Simulation summary

[r2SCAN+rVV10] Na2Sn3ON2 (space group Cm): bulk modulus = 46 GPa
[r2SCAN] Sc4Hf8Ta4C15 (space group P2/c): enthalpy of formation = -0.9 eV per atom